1. monoclinic Sn2Te (C2/m): DFT-PBEsol crystal density 6.769 g/cm³, average nearest-neighbor distance ⟨dNN⟩ 2.927 Å, unit cell dimension a 19.51 Å, length of lattice vector b 4.264 Å, cell length c 8.972 Å, lattice parameter β (conventional cell) 106.3 degrees
2. monoclinic Cs2NiIClBr2 (Pm): DFT-HSE06 crystal density 3.515 g/cm³, average nearest-neighbor distance ⟨dNN⟩ 2.701 Å, unit cell dimension a 7.919 Å, length of lattice vector b 4.895 Å, cell length c 7.920 Å, lattice parameter β (conventional cell) 95.71 degrees
3. BaCuSi (P63/mmc): DFT-PBEsol crystal density 5.246 g/cm³, average nearest-neighbor distance ⟨dNN⟩ 2.730 Å, unit cell dimension a 4.128 Å, cell length c 9.820 Å, mean distance d_avg of the 3 nearest atoms from the Cu site 2.384 Å
4. Cs2BaClI3 (Immm): DFT-r2SCAN crystal density 3.455 g/cm³, average nearest-neighbor distance ⟨dNN⟩ 3.376 Å, unit cell dimension a 5.909 Å, length of lattice vector b 6.656 Å, cell length c 20.02 Å, mean distance d_avg of the 2 nearest atoms from the Ba site 2.955 Å
5. rhombohedral NbCo (R-3m): DFT-r2SCAN crystal density 8.492 g/cm³, average nearest-neighbor distance ⟨dNN⟩ 2.758 Å, unit cell dimension a 2.758 Å, cell length c 13.53 Å, minimum Co–neighbor distance d_min 2.758 Å
6. tetragonal ZrFeC2 (P4/nmm): DFT-PBEsol crystal density 7.108 g/cm³, average nearest-neighbor distance ⟨dNN⟩ 1.780 Å, unit cell dimension a 3.354 Å, cell length c 7.107 Å, mean distance d_avg of the 5 nearest atoms from the Zr site 2.340 Å
7. Sn2SeTe (P4/mmm): DFT-r2SCAN crystal density 6.160 g/cm³, average nearest-neighbor distance ⟨dNN⟩ 3.104 Å, unit cell dimension a 4.389 Å, cell length c 6.213 Å, mean distance d_avg of the 6 nearest atoms from the Sn site 3.105 Å
8. trigonal MoW3S7Se (P3m1): r2SCAN+D3(BJ) crystal density 7.214 g/cm³, average nearest-neighbor distance ⟨dNN⟩ 2.415 Å, unit cell dimension a 3.185 Å, cell length c 24.92 Å, mean distance d_avg of the 6 nearest atoms from the Mo site 2.404 Å